According to rev-vdW-DF2, the reaction Mo(CH2CHCH2)Cp(CO)2* + O* → Mo(CH2CHCH2)Cp(CO)* + CO2* on Mo(321) (remark: this method missed its lab check; an adsorbate's ring lies on the surface, and has nearly left its metal; the barrier may be too low, as DFT didn't follow the whole path) has a transition-state energy relative to the separately adsorbed reactants of 2.32 eV.
At the PBEsol ΔSCF on r²SCAN+rVV10 geometries level, a surface Ru atom (bonded to 9 Ru, and to O of the adsorbate; 0.1 Å above the adsorbate-free surface's top heavy atom; one of 2 alike) beside intact adsorbed 2,2,6,6-tetramethyl-3,5-heptanedione (enol) on adsorbate-free Ru(0001) (coverage 0.63 × 10¹⁴ cm⁻²) (remark: its lab check passed, but had no case like this) shows a Ru 3d5/2 core-level binding energy relative to EF (calibrated against one experimental peak) of 279.75 eV and a Ru 3d5/2 binding energy shift relative to the substrate peak of -0.24 eV.
According to LC-ωPBE-D3(BJ)/SMD//B3LYP-D4, aqueous Al-O scission with F⁻ as the etching species (AlCl2(H2O)-OAl(OH)2(H2O) cluster for Al2O3) (plus 3 explicit H2O, etchant conc. 1 M, route beginning with attachment of the incoming group to the metal) (remark: this method missed its lab check; the metal has fewer neighbors than in many solids, so may react far more easily than its film; the metal may hold too few waters; ωB97M-V's barriers on metals are below measured ones; forms with a further bridge, which can be much lower, were left out) has an activation free energy at 25 °C (largest rise from the reactants or any earlier minimum) of 45.4 kJ mol⁻¹ and a log10(k_Eyring/s⁻¹) per bond at 25 °C with 1 mol/L etchant of 4.8.
At the BEEF-vdW on rescaled rev-vdW-DF2 geometries level, outward migration of oxygen at Rh(111) (O coverage 5.3 nm⁻² (3 per cell), least strongly bound atom, lowest-energy site at depth 2.15–4.3 Å → lowest-energy subsurface site at depth ≤ 2.15 Å, others stay on the surface) (remark: not checked against measurements; not the effective barrier, as the route passes a lower minimum that would trap the atom) shows an ETS − EIS without zero-point energy of 1.43 eV.
At the r²SCAN+rVV10//rev-vdW-DF2 level, SiH3 adsorbed on Si-terminated NbSi2(10-12) precovered with 7.8 CH3O per nm² (1.53 nm² cell) (remark: the same calculation in rev-vdW-DF2 missed its lab check on clean surfaces; the surface itself rearranges; the layer rearranges into a higher form than its reference, and a lower one may exist) shows a ΔE_form (ref. SiH4(g) and H2(g)) of 0.01 eV and a weakening of adsorption relative to the clean surface (positive if weaker) of 0.98 eV.
According to PBE0-D3(BJ)//ωB97X-D3(BJ), gaseous Ru(CO)(tBu-dad) (name: carbonyl(1,4-di-tert-butyl-1,4-diazabutadiene)ruthenium) (remark: not checked against measurements) has a vertical electron detachment energy of the anion of 1.36 eV.
At the rev-vdW-DF2 level, the reaction ScCl3* → ScCl2* + Cl* on Al/Sc-terminated Al3Sc(111) precovered with 5.2 C2H5 per nm² (1.16 nm² cell) (remark: this method missed its lab check on clean surfaces' barriers; the saddle has no imaginary mode on a rigid slab; the layer rearranges into a higher form than its reference, and a lower one may exist; getting through the layer probably has a higher barrier) shows an activation energy from the adsorbed reactant of 0.62 eV and a TS energy vs. gas-phase reactant of -0.62 eV.
At the HSE06 on r²SCAN geometries level, an O atom (neighbours Zn at 1.95 Å (which has 4 O), In at 2.08 Å (5 O), In at 2.08 Å (5 O); 3.44 Å from the defect) at an O vacancy with one H 3.2 Å away (charge 0; as H on metal; the missing O was bonded to 3 In and 1 Ga; the metals nearest to the vacant site are In at 1.9 Å, Zn at 2.1 Å, In at 2.3 Å, Ga at 3.0 Å and Ga at 3.5 Å) in amorphous InGaZnO4 of low density (5.53 g/cm³) (remark: not checked against measurements; a learned potential made the glass; this form is never the stable one in HSE06) shows an isotropic ¹⁷O hyperfine constant a_iso of -53.5 MHz, a ¹⁷O HFC tensor principal value of least magnitude of -42.8 MHz, a ¹⁷O hyperfine coupling Ayy (intermediate-magnitude principal value) of -43.2 MHz and a ¹⁷O hyperfine tensor eigenvalue of greatest magnitude of -74.5 MHz.
At the r²SCAN level, Ga solute in trinickel silicide in Pm-3m (rich limits from the elemental reference phases or the onset of spontaneous vacancy formation, neglecting secondary compound phases) (remark: this method missed its lab check; this route is in doubt) shows an activation energy for Ni-vacancy-mediated diffusion at equilibrium under Ni-rich conditions, referenced to the most stable site of 3.75 eV and a Si-rich equilibrium activation enthalpy of diffusion via V_Ni, with its most stable site as the zero of energy of 1.88 eV.
According to transition-state theory on HSE06-D3(BJ)//r²SCAN+rVV10, the etch step (*N)2(*NH)Si(NH2) + HF(g) + NH3(g) → (*N)2SiF(NH2)···*NH2 + NH3(g) (HF adding across the Si-N back bond (to *NH), with NH3 as the proton's relay) on amorphous Si3N4 with 4.3 NH2 and 4.3 NH per nm² (at the Si that starts bonded to N at 1.71, N at 1.71, N at 1.81 and N at 1.85 Å, 1.16 nm² cell) (remark: r2SCAN+rVV10 missed its lab check on barriers; a higher saddle may lie on the way; a lower path may exist; its edge-sharing tetrahedra may be unusually reactive; one patch of a glass that a learned potential made; one site of one small amorphous model; other bonds change too; the saddle covers only a later part of the step; the surface is metastable, as it has a lower form) has a log₁₀ of the surface reaction rate constant k (s⁻¹) from the adsorbed state at 25 °C of -4.4, a log₁₀ of the surface reaction rate constant k (s⁻¹) from the adsorbed state at 250 °C of 2.8 and a log₁₀ of the surface reaction rate constant k (s⁻¹) from the adsorbed state at 600 °C of 6.6.
According to HSE06, Sr on Pb's site in rock-salt PbSe in Fm-3m (with the pure elements as reservoirs) (remark: not checked against measurements) has a defect formation energy at mid-gap of -3.24 eV, a lowest-formation-energy charge state at midgap of 0.00 e and a ΔEf(q = 0) with the Fermi energy at the VBM of -3.24 eV.
At the ωB97M-V/SMD//B3LYP-D4 level, the intermediate in the aqueous cleavage of the Si-Si bond of SiH-Si at a corner of a ten-atom cage cut from silicon and capped with H, as on a (111) face (a cluster model of silicon) by F⁻ with NH4⁺ (3 further explicit waters, etchant at 1 mol/L, its parts already together, direct path with no adduct; at this point: with the bond broken and a new group on the center) shows a Si-Si WBO (bond to leaving group) of 0.05, an IAO charge on the central Si atom of 0.71 e, a partial charge on the leaving silicon from intrinsic atomic orbital analysis of -0.24 e and a Wiberg bond index of the newly formed Si–F bond of 0.55.
According to r²SCAN, an O atom (bonded to 4 In; 2.98 Å from the defect) at an O vacancy with one H 2.3 Å away (charge -1; as H on metal; the missing O was bonded to 3 In; the metals nearest to the vacant site are In at 1.5 Å, In at 1.9 Å, In at 2.3 Å, In at 3.1 Å and In at 3.5 Å) in non-crystalline In–Ga–Zn oxide with [In]:[Ga]:[Zn] = 10:1:1 (remark: not checked against measurements; a learned potential made the glass; it may ionize in a larger cell; metals trap two of the electrons, and in HSE06 such forms are almost never as stable as charge +1; without the cell's charged background, about 0.2 eV higher per unit of positive charge; with the core hole its sign may differ) has a ΔEB(O 1s, initial state) with respect to the pristine-film O average of 0.16 eV and a change in the atom's initial-state O 1s binding energy on introducing the defect of 0.10 eV.
According to r²SCAN ΔSCF on r²SCAN+rVV10 geometries, a C atom (in C10H9Co2O4; bonded to 2 C and 2 Co) of reacted dicobalt hexacarbonyl tert-butylacetylene (split into C10H9Co2O4 (on Ir), 2 × CO (on Ir) and H (on Ir)) on bare Ir(111) (coverage 0.63 per nm²) (remark: not checked against measurements; other products may be lower) has a core-level C 1s binding-energy shift (relative to C bonded to 2 C and 2 Co in gaseous CCTBA, after adding the adsorbate-free surface's work function) of -1.38 eV, an initial-state part of the C 1s shift (relative to C bonded to 2 C and 2 Co in gaseous CCTBA, after adding the adsorbate-free surface's work function) of 0.95 eV and a final-state (screening) part of the C 1s shift (relative to C bonded to 2 C and 2 Co in gaseous CCTBA, after adding the adsorbate-free surface's work function) of -2.33 eV.
According to HSE06 + one-dimensional multiphonon theory, the Mn–vacancy complex (Mn_Ga–Va_N) in wurtzite gallium(III) nitride (M_tot = 4 μ_B at q = +1, M_tot = 5 μ_B at q = 0, metastable state at q = +1) (remark: from an extrapolated curve; such values missed their lab check badly, and real capture can be far faster) has a hole-capture cross section of the 0 charge state at 300 K, direct multiphonon process of 7.8e-17 cm², a hole-capture cross section of the 0 charge state at 150 K, direct multiphonon process of 9.7e-17 cm², a hole-capture cross section of the 0 charge state at 450 K, direct multiphonon process of 6.9e-17 cm², a nonradiative hole capture coefficient at 300 K, direct multiphonon emission, for a centre initially in charge state 0 of 7.8e-10 cm³/s and a thermal activation energy of σp near 300 K, hole capture by the defect in charge state 0 of -0.01 eV.
According to HSE06 + transition-state theory with a kT/h prefactor, a Si dangling bond back-bonded to three N atoms near the interface of Si3N4 on the polar faces of Al0.25Ga0.75N (5.1 Å into the amorphous Si3N4 from interface 2, the N face, (000-1), of Al0.25Ga0.75N against Si3N4, total charge 0, reaction: Si-H → bare Si + H on a nearby anion) (remark: one path at one site in one model; not checked against measurements) has a log10(kf/s⁻¹) with zero-point energy correction at 125 °C of -12.8, a log10(kf/s⁻¹) with zero-point energy correction at 400 °C of -2.1, a decadic logarithm of the ZPVE-corrected rate constant of the reverse reaction in s⁻¹ at 125 °C of 6.1 and a decadic logarithm of the ZPVE-corrected rate constant of the reverse reaction in s⁻¹ at 400 °C of 9.1.